Computed values

compound & symmetry & theory & density of states within about 0.4 eV of the Fermi level [states/eV per atom] & spin polarisation near the Fermi level [%] & largest spin moment on one atom [μB] & energy relative to the P-43m order [meV/atom] \\
\hline
orthorhombic CrAg$_3$Te$_4$ & Imm2 & DFT-r2SCAN & 0.534 & 29.42 & 3.292 & 4.922 \\